DFT results

[GGA-PBEsol] ThNi₂ (Fd3̄m, cubic), neutral Th vacancy (V_Th), 24-atom supercell: N(E) within ~0.4 eV of EF = 0.739 states/eV per atom
[PET-OMat-S (machine-learned potential)] Fe₄Co₃NiAl₈ (Pm3̄m, cubic): formation energy per atom = -0.49 eV per atom
[PBE+D3(BJ)] Sb₆STe₈ (C2/m, monoclinic), freestanding sheet, 2 ML: average nearest-neighbor distance = 2.981 Å, vertical height h between the lowest and highest atoms = 17.33 Å, mean interlayer spacing ⟨d⟩ = 9.967 Å
[GGA-PBEsol] AlSn7Te8 (I4/mmm), far pair: minimum Al–Al separation = 6.247 Å
[PET-OMAD-S (machine-learned potential)] In₄AsPSb₂ (Pm, monoclinic): cell volume per atom = 30.6 Å³/atom
[GGA-PBE] tungsten telluride (WTe₂), neutral W antisite on the Te site (W_Te) in a sheet, 36-atom supercell: total magnetic moment per cell = 2 μB, highest spin moment of any atom = 0.882 μB
[GGA-PBEsol] Y2O2Te (I4/mmm): cell volume per atom = 18.6 Å³/atom
[WC] ZrSe3, sheet: formation energy per atom = -1.09 eV per atom
[GGA-PBE] InScO3 (P63/mmc), (10-10) surface, 12.0 Å film: electron affinity (EA) = 4.01 eV
[r²SCAN] MgCdO₂ (Pm, monoclinic) (remark: doubtful): hole conductivity effective mass (directional harmonic mean) = 0.909 m_e
[GGA-PBE] AuAg3 (Pmmn), (001) surface, 5.0 Å film: calculated electronic band gap = 0.00 eV
[GGA-PBEsol] TaNbMoCo₉ (R3m, rhombohedral): cell volume per atom = 11.4 Å³/atom